Task: estimate the r2SCAN+D3(BJ) result for Cl substituting for B in Nb3Ru5B2 [P4/mbm] (1 in 8).
Answer: N(E) within ~0.4 eV of EF 0.378 states/eV per atom

Q: What does HSE12 give for orthorhombic lutetium scandate(1 0 0) [Pnma, orthorhombic] (5.6 Å thick film)?
A: The calculated energy band gap is 4.66 eV.

Task: estimate the MACE-MPA-0 (machine-learned potential) result for a neutral Te-on-Ge antisite (TeGe) (site 5 of 6) in monoclinic SnGe6STe6 [Cm, monoclinic] (42-atom supercell, elemental reference states).
Answer: energy of formation 0.62 eV

Task: estimate the SCAN+rVV10 result for hexagonal Ca2CuAl3(10-10) [P63/mmc, hexagonal] (14.5 Å thick film).
Answer: N(E) within ~0.2 eV of EF 0.455 states/eV per atom

Task: estimate the DFT (PBEsol) result for the (110) surface of CdBiS2Cl [C2/m] (11.3 Å film).
Answer: VBM depth below vacuum 6.00 eV

Q: What does hybrid DFT (HSE06) give for orthorhombic La3Pd2Au3(0 1 0) [Cmcm, orthorhombic] (10.5 Å thick film)?
A: The N(E) within ~0.2 eV of EF is 0.625 states/eV per atom.

Task: estimate the hybrid DFT (HSE06) result for tetragonal RuPt4Pd(1 1 0) [P4/mmm, tetragonal] (7.7 Å thick film).
Answer: calculated energy band gap 0.00 eV

Task: estimate the hybrid DFT (HSE06) result for a neutral Zn vacancy (site 2 of 2) in Hg3Zn2Se5 [Cm] (30-atom cell).
Answer: calculated largest energy gap near the Fermi level 0.803 eV and calculated E_gap (HOMO-LUMO) 0.000 eV

Task: estimate the MS-B86bl result for CoNi4 [I4/m].
Answer: N(E) within ~0.2 eV of EF 0.989 states/eV per atom, spin polarization near the Fermi level -68.96 % and highest spin magnetic moment among all atomic sites 1.806 μB

Task: estimate the PBEsol+DMFT result for tetragonal Mn3IrPt11Ga [P4mm, tetragonal].
Answer: largest persistent d-electron local moment in the paramagnet 3.942 μB and instantaneous d-shell moment (maximum over sites) 4.050 μB

Q: What does DFT (PBEsol) give for a substitutional Mg impurity at the Ca site (MgCa) in orthorhombic CaTi2O4 [Cmcm, orthorhombic] (1/6 substitution)?
A: The N(E) within ~0.4 eV of EF is 0.411 states/eV per atom.

Q: What does hybrid DFT (HSE06) give for Li substituting for Al in Nb2AlC MAX phase [P63/mmc] (1 in 8)?
A: The N(E) within ~0.4 eV of EF is 0.323 states/eV per atom.